With HSE06 on r²SCAN geometries, we obtain for an O atom (bonded to 2 In, 1 Ga and 1 Zn; 3.69 Å from the defect) at an O vacancy (charge +2; the missing O was bonded to 1 In, 1 Ga and 2 Zn; nearest metals Ga at 2.4 Å, In at 2.5 Å, Zn at 2.5 Å, Zn at 2.8 Å and Ga at 3.2 Å) in reduced-density amorphous InGaZnO$_4$ (ρ = 5.53 g cm⁻³) (remark: such values missed their lab check; a learned potential made the glass) a ¹⁷O QCC (C_Q) of -2.43 MHz.